In₃AlAsSb₃ (Pm)
functional: r²SCAN
mass density: 5.272 g/cc
mean NN distance: 2.675 Å
lattice parameter along the a axis: 7.750 Å
unit-cell edge length b: 4.496 Å
c: 7.783 Å
∠(a, c) of the conventional cell: 109.5 degrees

rock-salt NbC (Fm-3m), +2% biaxial strain in the (110) plane, other dimensions held
functional: GGA-PBEsol
electron-phonon mass enhancement parameter λ: 0.953
average distance an electron travels between collisions at 300 K: 3.207 nm
observed: unstrained NbC (Fm-3m): electron–phonon coupling constant 0.61

MgAgCl3 (R-3), +3% biaxial strain in the (0001) plane
functional: r2SCAN+D3(BJ)-ATM
atomic volume: 22.2 Å^3/atom

GdTaO4 (P2/c), +2% biaxial strain in the (001) plane
functional: HSE
max. atomic spin moment ms: 6.939 Bohr magnetons
energy difference ΔE with respect to the unstrained lattice: 7.614 meV atom⁻¹
mean in-plane normal stress in the tension-positive convention: 4.635 GPa

FePtNi₂ (F222)
functional: r²SCAN
magnetization M: 1.26 μB/atom

LiBrF2 (R-3m)
functional: PET-MAD-S 1.6 (machine-learned potential)
wavenumber of the lowest-lying optical phonon at the Brillouin zone centre (negative if imaginary): 106.1 cm⁻¹

Cu₅Bi (C2/m)
functional: r²SCAN
wavenumber of the lowest-lying optical phonon at the Brillouin zone centre (negative if imaginary): -34.83 cm⁻¹

InGa₂P₃ (I4̄m2), +1.2% isotropic strain within the (001) plane
functional: PBEsol+D3
energy difference ΔE with respect to the unstrained lattice: 2.177 meV atom⁻¹
mean in-plane normal stress in the tension-positive convention: 1.345 GPa